## the gas-phase dissociative ionization e⁻ + iBu → Me2C=CH2 + H⁺ + 2 e⁻, parent molecule: isobutyl radical
ωB97M-V//ωB97X-D3(BJ) results
remark: not checked against measurements
thermochemical threshold Eth(0 K): 14.71 eV

## CO adsorbed on Ir(111), lateral cell area: 1.03 nm²
RPBE//rev-vdW-DF2 results
average E_ads at 1.0 adsorbates/nm², negative for exothermic adsorption: -1.80 eV
average E_ads at 3.9 adsorbates/nm², negative for exothermic adsorption: -1.79 eV
average E_ads at 5.8 adsorbates/nm², negative for exothermic adsorption: -1.69 eV
average E_ads at 7.8 adsorbates/nm², negative for exothermic adsorption: -1.58 eV
average E_ads at 9.7 adsorbates/nm², negative for exothermic adsorption: -1.43 eV
average E_ads at 11.6 adsorbates/nm², negative for exothermic adsorption: -1.23 eV

## bare amorphous InGaZnO4, surface O atom (bonded to Ga and In, and to Ga of the adsorbate; 0.1 Å below the adsorbate-free surface's top heavy atom) beside intact adsorbed GaMe3, coverage 0.86 per nm²
r²SCAN ΔSCF on r²SCAN+rVV10 geometries results
remark: its lab check passed, but had no case like this; one small patch, and a learned potential made the glass; at best metastable, as a reacted form is lower
O 1s binding energy (referenced to the vacuum level of the adsorbate-free surface, calibrated to one measured line): 536.22 eV
O 1s binding energy shift relative to the substrate peak: 0.18 eV
ΔBE_initial(O 1s) vs. substrate peak: 0.02 eV
O 1s XPS shift due to final-state effects, measured from the substrate's own peak: 0.16 eV

## α-cristobalite SiO2(101) with 4.9 single silanols per nm², reaction O-AlMe(OiPr)* + NH3 → O-Al(NH2)(OiPr)* + CH4 (co-reactant's ligand exchange; following O-H* + AlMe2(OiPr) → O-AlMe(OiPr)* + CH4; the grafted Al is bonded to one O and one OH of the surface), 1.63 nm² cell
rev-vdW-DF2//r²SCAN+rVV10 results
remark: not checked against measurements
adsorption energy before reaction (negative if bound): -0.80 eV
reaction energy ΔE, separated reactants → separated products: -0.67 eV
reaction energy for the lowest-energy site found, between separated reactants and separated products: -0.87 eV
reaction energy from separated reactants to adsorbed products, before desorption: -0.81 eV
desorption energy of the gaseous product: 0.14 eV